First-principles data

I adlayer on the mixed N/Ti-terminated TiN(100) surface, in-plane cell area 1.07 nm²; r2SCAN+rVV10//rev-vdW-DF2 (remark: not checked against measurements); ΔEf per adsorbate at 6.5 nm^-2 vs. I2(g), mean -1.62 eV; ΔEf per adsorbate at 7.5 nm^-2 vs. I2(g), mean -1.48 eV; ΔEf per adsorbate at 8.4 nm^-2 vs. I2(g), mean -1.32 eV
bare amorphous InGaZnO4 substrate, C atom (bonded to 2 H and C, and to Ga of the surface) of intact adsorbed (3-dimethylaminopropyl)dimethylindium, surface concentration Γ = 0.86 nm⁻²; r2SCAN ΔSCF on r2SCAN+rVV10 geometries (remark: its lab check passed, but had no case like this; one small patch, and a learned potential made the glass; partly dissociated, with a bond stretched by over 18%; at best metastable, as a reacted form is lower); C 1s binding energy (referenced to the vacuum level of the adsorbate-free surface, calibrated to one measured line) 289.28 eV
gas-phase ion-pair formation e⁻ + InMe2(dmp) → InMe2⁻ + dmp⁺ (rearranged) + e⁻, dmp: 3-dimethylaminopropyl; r2SCAN-D4//ωB97X-D3(BJ) (remark: not checked against measurements); Eth (thermochemical, 0 K) 6.90 eV
fragmentation of surface-bound SiI2CH3 into surface-bound CH3 and SiI2 on the silicon-terminated (10-11) face of MoSi2 in its hexagonal form; harmonic transition-state theory on RPBE//rev-vdW-DF2 (remark: the surface itself rearranges); base-10 logarithm of the forward reaction rate constant in s⁻¹ at 200 °C -2.8; base-10 logarithm of the forward reaction rate constant in s⁻¹ at 300 °C 0.0; base-10 logarithm of the forward reaction rate constant in s⁻¹ at 400 °C 2.0; base-10 logarithm of the per-site reverse rate constant in s⁻¹ at 300 °C and unit coverages -4.1